First-principles data

Compound  Symmetry  System  Theory  Remark  Result
hydroxylated α-Al2O3(0001) surface with 15.3 bridging OH groups per nm²  -  Nb atom (bonded to 5 Cl, and to O of the surface) of intact adsorbed NbCl5, coverage 0.73 per nm²  HSE06 ΔSCF on r2SCAN+rVV10 geometries  its lab check passed, but had no case like this; its calibration, in a metal, may not carry over; a bond of the surface opens; less sure, as electrons probably drifted into a level that the hole pulls down; less sure for a transition metal in a compound  Nb 3d5/2 binding energy (referenced to the vacuum level of the adsorbate-free surface, calibrated to one measured line) 212.27 eV
V_O defect in the interface region of GeO2 on Ge(110)  -  5.2 Å into the amorphous GeO2 from interface 1, at a site bonded to 2 Ge  HISS  one site in one model; one charge is only metastable; the same calculation in HSE06 missed its lab check  ε(+2/+1) − E_VBM, Ge -0.17 eV; ε(+2/0) − E_VBM, Ge -0.83 eV; ε(+1/0) − E_VBM, Ge -1.48 eV
second intermediate in the aqueous cleavage of the Si-O bond of Si(OSiH3)2(CH3)-OSiH3 (a cluster model of a low-k organosilicate) by water (helped by F⁻)  -  3 further explicit waters, etchant at 1 mol/L, associative path; at this point: adduct  B3LYP-D4/C-PCM  -  r(Si–O_leaving) 1.928 Å
amorphous In-Ga-Zn oxide (In:Ga:Zn = 1:1:4)  -  O atom (neighbours Ga at 1.82 Å (which has 4 O), Zn at 1.90 Å (3 O), Zn at 1.95 Å (4 O); 3.13 Å from the defect) at an O vacancy (charge 0; the missing O was bonded to 3 Zn; nearest metals Zn at 1.6 Å, Zn at 1.7 Å, Zn at 2.1 Å, Zn at 3.0 Å and Zn at 3.0 Å), 1 eV broadening, energy scale calibrated to ZnO's measured peak  r2SCAN with half a core hole  not checked against measurements; a learned potential made the glass  absolute height of the 1st of 3 peaks in the oxygen K-edge absorption spectrum 1.19 Mb; O K-edge XAS intensity at the top of peak 2 of 3 (as a cross section) 0.73 Mb; absolute height of the 3rd of 3 oxygen K-edge absorption peaks 0.71 Mb
gas-phase ion-pair formation e⁻ + HfCl2(NMe2) → HfCl2⁻ + NMe2⁺ (rearranged) + e⁻  -  -  PBE0-D3(BJ)//ωB97X-D3(BJ)  not checked against measurements  thermochemical onset at 0 K 8.71 eV
ZrAl3  I4/mmm  cleavage on the (101) plane, D023 structure, cut between atomic planes 0.49 Å apart, with Al outermost on both sides  r²SCAN  -  unrelaxed separation energy at an opening displacement of 1.05 Å 2.079 J/m2; unrelaxed separation energy at an opening displacement of 1.4 Å 2.713 J/m2; unrelaxed separation energy at an opening displacement of 1.9 Å 3.283 J/m2; unrelaxed separation energy at an opening displacement of 2.6 Å 3.647 J/m2; unrelaxed separation energy at an opening displacement of 3.6 Å 3.831 J/m2; rigid separation energy in the large-separation limit 3.932 J/m2
Si0.5Ge0.5(100)-(2×1), with one Cl on each dimer atom  -  one impact of a neutral 50 eV Kr atom, incident along the normal, on a line that passes 0.53 Å from Cl 2.0 Å above the top and 1.22 Å from Ge at the top, slab at 0 K, depths below the host's highest atom, negative above it  r2SCAN molecular dynamics  one trajectory, not a mean  ΔE_pot at 35.6 fs 22.01 eV; ΔE_pot at 48.1 fs 5.60 eV; ΔE_pot at 110 fs 23.81 eV; ΔE_pot at 201.1 fs 26.72 eV; ΔE_pot at 297.1 fs 19.05 eV; ΔE_pot at 417.1 fs 19.14 eV
clean rutile TiO2(110) slab  -  ordered monolayer of the amine C18H39N (R-NH2 → RNH2*, R = octadecyl), 5.23 molecules per nm², 2 per cell  optB88-vdW on rev-vdW-DF2 geometries  this kind of calculation missed its lab check; sensitive to the slab's thickness; such changes were mostly too negative; not every molecule is bonded to the surface  work function change upon coating (vacuum level shift, no band bending) -1.66 eV
amorphous oxide of Ga and Zn in the atomic ratio 1:5  -  Zn atom (bonded to 4 O at 1.93 to 2.00 Å), defect-free, quenched sample 3  LAK on r2SCAN geometries  such values missed their lab check; a learned potential made the glass  C_Q(⁶⁷Zn) 25.3 MHz
ZnInGaO4  R3m  W on In's site, ordered model, charge +2, 1 unpaired electron, no free-carrier scattering, 1e20 defects/cm³  r2SCAN + T-matrix and Boltzmann transport  this method missed its lab check on dopants that give free carriers; the defect's scattering is probably a little low; leaves out scattering by the defect's spin or reorientation; the change in the bonds probably reaches beyond the atoms calculated; the real, disordered material conducts heat much less well  mean phonon-defect scattering rate at 0.5 THz (force-constant perturbation only) 0.050 ns⁻¹; mean phonon-defect scattering rate at 1 THz (force-constant perturbation only) 0.91 ns⁻¹; mean phonon-defect scattering rate at 1.5 THz (force-constant perturbation only) 8.0 ns⁻¹; mean phonon-defect scattering rate at 2 THz (force-constant perturbation only) 80 ns⁻¹; mean phonon-defect scattering rate at 3 THz (force-constant perturbation only) 60 ns⁻¹; mean phonon-defect scattering rate at 4 THz (force-constant perturbation only) 93 ns⁻¹
Cr at the Σ5 (310)[001] symmetric tilt grain boundary in fcc Cu  -  substituting for Cu 1.1 Å from the boundary plane, one solute atom per 0.81 nm²  r²SCAN  this method missed its lab check  segregation energy relative to a substitutional site in bulk Cu (negative = favorable segregation) 0.16 eV
hexagonal La2O3  P-3m1  Fe on La's site, net spin 6 μB at charge +3 and 7 μB at charge +2, in a metastable form at charge +3  HISS  the same atoms are lower as another defect; may be a broken-symmetry spin state; such values missed their lab check  PL FWHM (0 K, electron capture, initial charge +3) 0.44 eV
GaP (gallium phosphide)  -  silicon–zinc defect pair (SiGa–ZnGa), charge 0, atom: P with 1 Si at 2.26 Å, 2 Ga at 2.38 Å and 1 Zn at 2.39 Å, 2.3 Å from the defect  r2SCAN ΔSCF  such values missed their lab check, which had only other elements; one k-point can split like atoms by about 0.3 eV  P 2p core-level shift relative to the perfect crystal 0.12 eV; initial-state contribution to the P 2p core-level shift relative to the perfect crystal 0.06 eV; final-state contribution to the P 2p core-level shift relative to the perfect crystal 0.06 eV
gaseous VCpF⁻  -  quintet, anion of: (cyclopentadienyl)fluorovanadium  ωB97X-D3(BJ)  a ground state's spin is unsure; the ion is at best metastable  zero point energy (ZPE) 2.308 eV
wurtzite AlN  P63mc  Ge on Al's site next to interstitial H, charge +1, spin 1/2, about Cs symmetry, nucleus: N with 4 Al at 1.88 to 1.90 Å, 2.29 Å from the atom with the most spin, mean of 2 alike  r2SCAN on HSE06 geometries  this charge is never the stable one; in a test radical the isotropic part was over 25% off the all-electron value  ¹⁴N Fermi contact hyperfine constant 10.5 MHz; axial part b of the ¹⁴N hyperfine interaction (A∥ = a_iso + 2b) 3.75 MHz
amorphous oxide of In and Ga in the atomic ratio 2:1  -  O atom (bonded to 4 In; 3.59 Å from the defect) at interstitial H (charge -1; as a hydroxyl; nearest metals In at 2.8 Å, In at 2.8 Å, In at 3.0 Å, In at 3.0 Å and In at 3.2 Å)  r²SCAN  such values missed their lab check; a learned potential made the glass; metals trap two of the electrons, and in HSE06 such forms are almost never as stable as charge +1; includes a lasting rearrangement of the glass  ¹⁷O QCC (C_Q) 2.57 MHz; electric field gradient asymmetry parameter 0.47
bare Co(0001) substrate  -  ordered monolayer of the thiol C18H38S (R-SH → RS* + ½ H2, R = octadecyl)  rev-vdW-DF2  not checked against measurements; a small difference, which magnifies errors  energy change per molecule added on taking the packing density from 3.81 to 4.76 per nm² (negative if energy is released) -3.1 eV; energy change per molecule added on taking the packing density from 4.76 to 5.44 per nm² (negative if energy is released) -3.2 eV
hydroxylated m-HfO2(-111) (2.3 terminal OH nm⁻², 2.3 bridging OH nm⁻²)  -  reaction Ni(CO)4 → Ni(CO)3* + CO (neutral ligand's displacement), 1.31 nm² cell  transition-state theory on RPBE//r2SCAN+rVV10  not checked against measurements  log₁₀ of the rate of crossing the barrier from the gas, per free site, in s⁻¹, at p = 1 Torr and T = 100 °C -22.2; log₁₀ of the rate of crossing the barrier from the gas, per free site, in s⁻¹, at p = 1 Torr and T = 200 °C -17.3; log₁₀ of the rate of crossing the barrier from the gas, per free site, in s⁻¹, at p = 1 Torr and T = 300 °C -14.1; log₁₀ of the rate of crossing the barrier from the gas, per free site, in s⁻¹, at p = 1 Torr and T = 400 °C -11.8
zircon-type ZrSiO4  -  interstitial germanium (Ge_i), in the lowest form on its migration path  r²SCAN  depends on the cell's size; a rival form or path lies close; not checked against measurements  P_min (q = +4, E_F at VBM), lowest principal value of the elastic dipole tensor P_ij (P > 0 for expansion) 20.3 eV; second-largest principal value of the elastic dipole tensor P_ij at q = +4 with the Fermi level at the valence band edge (positive sign for expansion) 23.2 eV; largest principal value of the elastic dipole tensor in charge state +4 with the Fermi level at the VBM (positive for lattice expansion) 26.8 eV
Ir(111), with a quarter layer of O in fcc hollows (2×2)  -  band of the antisymmetric deformation of CH3 bonded to C (mixed with the bend of CH bonded to two C and Ru; 2 modes per cell) at the reacting site after the step Ru(EtCp)2 → C14H17Ru* + H* (Ru(EtCp)2 dissociates at a C-H bond of an ethyl's CH3), 1.0 nm² cell  rev-vdW-DF2  not checked against measurements; the product may have lower forms  I_IR per cell (E ⊥ surface) 0.1 km/mol
amorphous Si2N2O surface bearing 1.7 NH2, 3.4 OH and 3.4 NH nm⁻²  -  C atom (bonded to H, O and C, and to N of the surface) of intact adsorbed butanal, coverage 0.85 per nm²  HSE06 ΔSCF on r2SCAN+rVV10 geometries  its lab check passed, but had no case like this; one small patch, and a learned potential made the glass; the surface is metastable, as it has a lower form  C 1s binding energy (referenced to the vacuum level of the adsorbate-free surface, calibrated to one measured line) 292.57 eV
HfF4(100)  -  reaction Hf* + 4 F* + 2 iPrOH(g) → Hf vacancy + HfF2(OiPr)2(g) + 2 HF(g) at a top Hf atom (originally bonded to 6 F), 1.52 nm² cell  HSE06-D3(BJ)//r2SCAN+rVV10  r2SCAN+rVV10 missed its lab check on which materials etch  overall reaction energy per removed atom 3.85 eV
Si–N bond scission by NH4⁺/HF2⁻ in water for the Si(NH2)(OH)2-NH2 cluster model of silicon nitride  -  3 further explicit waters, etchant at 1 mol/L, its parts already together, associative path  PBE0-D3(BJ)/SMD//B3LYP-D4  this method missed its lab check; the change with temperature is unreliable; ωB97M-V's Si-N barriers are far below those from measured etch rates  base-10 logarithm of the per-bond Eyring rate in s⁻¹ at 80 °C and a pre-associated etchant concentration of 1 mol L⁻¹ 8.2
amorphous oxide of In and Zn in the atomic ratio 2:1  -  In atom (bonded to 5 O; to 6 O without the defect; 2.24 Å from the defect) at an O vacancy with one H 3.8 Å away (charge -1; as H on metal; the missing O was bonded to 3 In and 1 Zn; the metals nearest to the vacant site are Zn at 1.8 Å, In at 1.8 Å, In at 2.2 Å, Zn at 2.9 Å and In at 3.2 Å)  HSE06 on r2SCAN geometries  such values missed their lab check, which had only other elements; a learned potential made the glass; it may ionize in a larger cell; metals trap two of the electrons, and in HSE06 such forms are almost never as stable as charge +1  ¹¹⁵In nuclear quadrupole coupling constant (C_Q) 271 MHz
gaseous AlMe2(SiCl3)  -  name: dimethyl(trichlorosilyl)aluminium  binary-encounter-Bethe (BEB) theory on G0W0 levels//ωB97X-D3(BJ)  not checked against measurements  electron-impact TICS at 10 eV 0.0391 Å²; electron-impact TICS at 12 eV 0.623 Å²; electron-impact TICS at 15 eV 3.39 Å²; electron-impact TICS at 20 eV 9.25 Å²; electron-impact TICS at 30 eV 16.8 Å²; electron-impact TICS at 50 eV 22.3 Å²
adsorbate-free Pd(111)  -  Cl atom (in Cl3Si; bonded to Si, and to Pd of the surface) of reacted SiHCl3 (split into Cl3Si (on Pd) and H (on Pd)), coverage 0.95 per nm²  PBEsol ΔSCF on r2SCAN+rVV10 geometries  not checked against measurements; other products may be lower  BE(Cl 2p3/2) + Φ(adsorbate-free surface) − BE(Cl 2p3/2, Cl bonded to Si in SiHCl3 gas) -2.97 eV
the reaction Al(CH3CH(CH2)CH3)(Cp)* → Al(CH3CH(CH2)CH3)* + (Cp)* on Al/Rh-terminated RhAl(110)  -  -  harmonic transition-state theory on optB88-vdW//rev-vdW-DF2  the same calculation in rev-vdW-DF2 missed its lab check on barriers; an adsorbate's ring lies on the surface, and has nearly left its metal  log10 of the forward rate constant in s⁻¹ at 200 °C 11.3; log10 of the forward rate constant in s⁻¹ at 300 °C 11.7; log10 of the forward rate constant in s⁻¹ at 400 °C 12.0
N2H4* → 2 NH2* on Cp-precovered Rh(211) (1.7 Cp/nm²)  -  1.78 nm² cell  harmonic transition-state theory on optB88-vdW//rev-vdW-DF2  the same calculation in rev-vdW-DF2 missed its lab check on clean surfaces' barriers; the search may have missed a lower arrangement of the layer  log10 of the forward rate constant in s⁻¹ at 200 °C 11.0; log10 of the forward rate constant in s⁻¹ at 300 °C 11.4; log10 of the forward rate constant in s⁻¹ at 400 °C 11.7; log10 k_b (s⁻¹ per site, unit coverages) at 300 °C -9.3
Ru(0001) surface with a (2×2) overlayer of O in hcp hollows at 0.25 ML coverage  -  band of the bend of CH bonded to two C and Pt (mixed with the rock of CH3 bonded to Pt; the 5th highest in wavenumber of 5 such; 3 modes per cell) at the reacting site after the step Pt(MeCp)Me3 → C9H15Pt* + H* (Pt(MeCp)Me3 dissociates at a C-H bond of the ring's methyl), 1.0 nm² cell  PBEsol  such values missed their lab check in r2SCAN+rVV10; the product may have lower forms  intensity-weighted band centre (harmonic) 784 1/cm
amorphous In-Ga-Zn-O (In:Ga:Zn = 3:1:1)  -  Zn atom (bonded to 3 O at 1.87 to 1.90 Å), defect-free, quenched sample 5  LAK on r2SCAN geometries  such values missed their lab check; a learned potential made the glass  C_Q(⁶⁷Zn) 55.2 MHz
bare W(110) substrate  -  ordered monolayer of the carboxylic acid C13H23F3O2 (R-COOH → RCOO* + ½ H2, R = 12,12,12-trifluorododecyl)  r2SCAN+rVV10 on rev-vdW-DF2 geometries  this kind of calculation missed its lab check; at one density or more, a carboxylate has bent over, and binds through its carbon too  most favourable monolayer density in terms of energy per molecule (of 3.54, 4.04 and 4.72) 3.54 molecules/nm²
amorphous In-Zn oxide (In:Zn = 1:5)  -  Zn atom (bonded to 4 O; 3.91 Å from the defect) at interstitial H (charge +1; as a hydroxyl; nearest metals Zn at 2.3 Å, Zn at 2.3 Å, Zn at 2.6 Å, Zn at 2.6 Å and Zn at 2.7 Å)  HSE06 on r2SCAN geometries  such values missed their lab check; a learned potential made the glass  C_Q(⁶⁷Zn) -12.9 MHz